DFT results

compound, space group, case, functional, remark, result
rhombohedral CuAl4, "R-3m, No. 166", -, DFT-PBEsol, -, single-crystal elastic constant C33 166.2 GPa; single-crystal elastic constant C44 38.62 GPa; Voigt-Reuss-Hill Poisson ratio ν_VRH 0.328; aggregate compressional wave velocity VP 6.165 km/s; isotropic aggregate VS 3.120 km/s; Debye temperature from elastic constants 421.8 K
triclinic CaPdGa11, "P-1, No. 2", "neutral Ga vacancy (12-fold site), 26 atoms per supercell", DFT-r2SCAN, -, electronic DOS in a window of about ±0.4 eV centered on the Fermi energy 0.334 states/eV per atom
monoclinic BiSb2GaTe6, "Cm, No. 8", "ultrathin sheet, 3-layer stack", r²SCAN+D3(BJ), -, cleavage energy Ecl 0.32 J/m²
monoclinic HgPH3, "P2_1/m, No. 11", -, DFT-HSE06, -, onset energy of strong light absorption (abs. coeff. 10/μm) 2.935 eV; optical reflectance for 589 nm light 17.41 %; real part of the complex refractive index at 589 nm 2.432; k at 589 nm 0.000; real part of the complex refractive index at 193 nm 1.343; k at 193 nm 1.093
Ba2PdSn6, P-3m1, -, PET-OMAD-S (machine-learned potential), -, ΔEf -0.58 eV per atom
(0 0 1)-oriented orthorhombic LaRhGe2 surface, "Cmcm, No. 63", slab thickness = 8.7 Å, DFT-r2SCAN, -, γ_surf 1.13 J/m²
orthorhombic ordered Ge0.1875Si0.8125, "Pmm2, No. 25", "neutral Si vacancy (site 9 of 9), 32 atoms per supercell", rev-vdW-DF2, -, calculated occupied-unoccupied gap 0.000 eV
LuH3, P-3c1, "Ba substituting for Lu, 1 in 6", BEEF-vdW, -, energy of substitution 3.33 eV
(0 0 1)-oriented orthorhombic CaPtGa2 surface, "Cmcm, No. 63", slab thickness = 6.9 Å, BEEF-vdW, doubtful: it includes the strain energy of another functional's geometry, γ_surf 0.94 J/m²
rhombohedral In2Al6As3Sb5, "R3m, No. 160", -, DFT-r2SCAN, -, calculated largest energy gap near the Fermi level 0.259 eV; calculated occupied-unoccupied gap 0.259 eV
RuGa2Al6, P31m, -, MVS, -, electronic DOS in a window of about ±0.4 eV centered on the Fermi energy 0.214 states/eV per atom
pyrite-type PdN2, -, "Br replacing N, 1 out of 32", DFT-HSE06, doubtful: it includes the strain energy of another functional's geometry, energy of substitution 1.92 eV
trigonal CdHgZnTe3, "P3m1, No. 156", "neutral Zn antisite on the Hg site (site 1 of 2), 36 atoms per supercell", HISS, -, calculated largest energy gap near the Fermi level 1.272 eV; calculated occupied-unoccupied gap 1.272 eV
BaPt2In, R-3m, "(11-20) surface, 4.6 Å film", AM05, -, electronic DOS in a window of about ±0.2 eV centered on the Fermi energy 0.436 states/eV per atom
CdHfF6, Fm-3m, "(001) surface, 8.4 Å film", optPBE-vdW, -, ionization potential (IP) 10.10 eV
trigonal Ca2Au6Sb, "P-3m1, No. 164", -, DFT-HSE06, doubtful: it includes the strain energy of another functional's geometry, ΔEf -0.50 eV per atom